Simulation summary

HSE gives a defect pair of Ti on the Ga site and Li on the Ga site (TiGa–LiGa) in monoclinic gallium oxide (charge +2, spin 3/2, on the Ga site with 4 O at a mean 1.84 Å and the Ga site with 6 O at a mean 2.00 Å, about Cs symmetry, nucleus: Li with 4 O at 1.84 to 1.93 Å, part of the defect, 1.93 Å from the atom with the most spin) (remark: the ground state is unsure) an isotropic hyperfine constant a(⁷Li) of -3.52 MHz, an axial component b of the ⁷Li hyperfine tensor (A∥ = A_iso + 2b) of -0.74 MHz, a ⁷Li quadrupolar coupling constant C_Q of 0.08 MHz, a spin-up minus spin-down electron count in the atom's Voronoi cell of -0.007 electrons, a s-projected spin magnetization within the atom's PAW sphere of -0.001 electrons and an atomic p spin population ρ_p (PAW sphere) of -0.003 electrons.
r2SCAN on HSE06 geometries gives Li on Al's site in wurtzite AlN (space group P63mc) (charge +1, spin 3/2, about C3v symmetry, nucleus: Li with 4 N at 2.01 to 2.10 Å, part of the defect, 2.09 Å from the atom with the most spin) an isotropic hyperfine constant a(⁷Li) of -7.12 MHz, an axial component b of the ⁷Li hyperfine tensor (A∥ = A_iso + 2b) of -0.91 MHz, a ⁷Li quadrupolar coupling constant C_Q of 0.12 MHz and a spin-up minus spin-down electron count in the atom's Voronoi cell of 0.117 electrons.